Calculated properties

| crystal | case | method | remark | result |
|---|---|---|---|---|
| (10$\bar{1}$2) symmetric tilt grain boundary about the [1$\bar{2}$10] axis in hcp Ti | - | LAK + Landauer transport | the same calculation in r2SCAN missed its lab check | AR 0.952 fΩ m²; average electron reflection coefficient 37.5 %; area-normalised Landauer conductance, G/A 0.3938 ×10¹⁵ S/m² |
| gaseous Zr(allyl)Cl3 | name: (allyl)trichlorozirconium | ωB97M-V//ωB97X-D3(BJ) | - | C 2p character of the orbital vacated on vertical ionization 67 %; Zr 4d character of the orbital vacated on vertical ionization 15 %; Cl 3p character of the orbital vacated on vertical ionization 15 %; hole-orbital RMS radius (vertical ionisation) 2.0 Å |